compound & symmetry & case & experiment & functional & remark & result \\
\hline
CaNiAl$_{4}$ & Cmcm, #63 & - & - & DFT-r2SCAN & - & compression modulus 81 GPa \\
ordered Mg$_{0.75}$Cd$_{0.25}$S & P$\bar{4}$m2, #115 & - & - & DD-r2SCANH with spin-orbit coupling & - & calculated bandgap 4.6 eV \\
NiIrO4 & Cmmm & - & - & DFT-r2SCAN & - & formation enthalpy -1.0 eV atom⁻¹ \\
Mg$_{2}$InTaO$_{6}$ & R3, #146 & - & - & the study of doping limits (r2SCAN, against HSE06's band edges) & - & n-type Fermi-level limit below E$_{C}$ 1.78 eV; p-type pinning energy relative to the VBM 2.07 eV; lower of the two doping limits, each measured into the gap from its band edge 1.78 eV \\
Hf2Ni2Si3 & Cmcm & (112) surface, no spin & - & DFT-r2SCAN & - & workfunction 4.3 eV \\
LaScGa & P4/nmm & (001) surface & - & r2SCAN+rVV10 & - & surface energy σ 0.9 J/m² \\
RbCuO & I4/mmm, #139 & - & - & DFT-r2SCAN & - & net magnetization 0.0 μB/atom \\
Ag$_{2}$HgSiSe$_{4}$ & I$\bar{4}$2m, #121 & - & - & HSE06+D3 & - & mean atomic volume 25 Å³ per atom \\
weberite-type Y$_{3}$TaO$_{7}$ & C222$_{1}$, #20 & - & - & the study of doping limits (r2SCAN, against HSE06's band edges) & - & n-type Fermi-level limit below E$_{C}$ 0.99 eV; p-type pinning energy relative to the VBM 1.39 eV \\
MnCo$_{3}$Ge$_{2}$ (11$\bar{2}$0) & P$\bar{3}$m1, #164 & - & - & DFT-r2SCAN & - & surface energy σ 1.7 J/m² \\
Sc$_{2}$FeIr$_{5}$B$_{2}$ (110) & P4/mbm, #127 & - & - & RPBE & - & RPBE ΔE$_{ads}$(*H) -0.70 eV; RPBE ΔE$_{ads}$(*S) -2.314 eV; RPBE adsorption energy difference E$_{ads}$(H) − E$_{ads}$(S) 1.61 eV \\
Sc$_{5}$Ge$_{3}$ & P6$_{3}$/mcm, #193 & without spin polarization & - & DFT-r2SCAN & - & crystallographic density D$_{x}$ 4.57 g/cc; cohesive energy 4.89 eV atom⁻¹; electronic density of states at the Fermi level N(E$_{F}$) 0.546 per eV per atom \\
Ta$_{3}$SiC & Cmcm, #63 & - & - & DFT-r2SCAN & - & shear modulus 134 GPa; modulus of elasticity 341 GPa \\
LiSnCl$_{3}$ & R$\bar{3}$, #148 & - & - & r2SCAN+rVV10 & - & crystallographic density D$_{x}$ 3.12 g/cc; signed distance to the hull of all other phases (positive above) 67 meV/atom; cohesive energy 3.32 eV atom⁻¹ \\
Ag$_{2}$CdSiTe$_{4}$ & I$\bar{4}$2m, #121 & - & - & DFT-r2SCAN & - & shear modulus 15 GPa; modulus of elasticity 39 GPa \\
α-quartz SiO2 & P3221 & - & density 2.65 g/cm³ (β-quartz (low-temperature form, trigonal), 293 K), cohesive energy 1859 kJ/mol, or 6.4226 eV per atom (α-quartz, 298 K, enthalpy of atomisation from thermochemical data) & DFT-r2SCAN & - & crystallographic density D$_{x}$ 2.63 g/cc; signed distance to the hull of all other phases (positive above) -390 meV/atom; cohesive energy 6.47 eV atom⁻¹ \\
ScRh16Pt7 & Cm & (20-1) surface & - & DFT-r2SCAN & - & surface energy σ 2.3 J/m² \\
MgP$_{2}$O$_{6}$ & C2/c, #15 & - & - & DFT-r2SCAN & - & STH level depth 2.53 eV; self-trapped hole (STH) binding energy 0.968 eV \\
Cu$_{2}$CoF$_{9}$ & P$\bar{3}$m1, #164 & - & - & DFT-r2SCAN & - & elongation of the Wulff polyhedron 1.18; flatness of the crystal's equilibrium form 1; average surface energy γ$_{avg}$ of the Wulff particle 0.573 J/m²; formation energy of a 5 nm nanoparticle -1.737 eV atom⁻¹ \\
Ga8SbAs7 & F-43m & - & - & DFT-r2SCAN & - & formation enthalpy -0.4 eV atom⁻¹ \\
Ga$_{7}$Te$_{10}$ (02$\bar{2}$1) & R32, #155 & - & - & r2SCAN+rVV10 & - & surface energy σ 0.4 J/m² \\
ThIrGa & P$\bar{6}$2m, #189 & - & - & DFT-r2SCAN & - & net magnetization 0.0 μB/atom \\
Cu2MgSnS4 & I-42m & - & - & r2SCAN+rVV10 & - & shear modulus 26 GPa; modulus of elasticity 69 GPa \\
ScHfN$_{2}$ (10$\bar{1}$1) & P6$_{3}$/mmc, #194 & - & - & r2SCAN+rVV10 & - & workfunction 3.3 eV \\
layered perovskite Ca$_{2}$Nb$_{2}$O$_{7}$ & P2$_{1}$, #4 & substitutional molybdenum on the niobium site & - & the study of a defect (r2SCAN, along one configuration coordinate) & - & full width at half maximum of the defect emission at 300 K 0.66 eV; Huang–Rhys parameter S of the defect center 11.1 \\
CaCoC2 & Amm2 & (102) surface & - & DFT-r2SCAN & - & surface energy σ 1.2 J/m² \\
ordered Hg$_{0.25}$Zn$_{0.75}$Te (310) & P$\bar{4}$3m, #215 & - & - & r2SCAN+rVV10 & perhaps lowered by a distortion & surface energy σ 0.5 J/m² \\
La$_{16}$TiPd$_{15}$Sb$_{32}$ (001) & I$\bar{4}$2m, #121 & - & - & r2SCAN+rVV10 & - & surface energy σ 0.9 J/m² \\
K$_{4}$MnF$_{6}$ & R$\bar{3}$c, #167 & - & - & r2SCAN+U & the magnetic order is undecided & net magnetization 0.5 μB/atom \\
PrMg$_{3}$Ni & Cmmm, #65 & - & - & DFT-r2SCAN & 4f moments left out & net magnetization 0.0 μB/atom \\
Ga2Si2O7 & C2/c & - & - & DFT-HSE06 & - & calculated bandgap 6.1 eV \\
Ti$_{2}$SnO$_{6}$ & P4$_{2}$/mnm, #136 & neutral oxygen vacancy defect, oxygen-rich environment & - & DFT-r2SCAN & - & defect formation energy 4.1 eV \\